Calculated properties

compound, space group, functional, shear modulus [GPa], Young's modulus [GPa]
MoZr2Hf2C5, "C2/m, #12", DFT-r2SCAN, 190, 458
Rb2WO(O2)F4, Cmc21, r2SCAN+rVV10, 9, 23
SnScS2Br, "Pnma, #62", r2SCAN+rVV10, 21, 53
ZrY2SrN4, "Cmmm, #65", DFT-r2SCAN, 122, 294
Cu2PdCo12, "C2/m, #12", DFT-r2SCAN, 86, 225
Ag3As2O7, "C2/c, #15", DFT-r2SCAN, 11, 30
GaSi23, "Pm-3n, #223", DFT-r2SCAN, 50, 126
Rh8CsSb5, "P4/mmm, #123", DFT-r2SCAN, 36, 92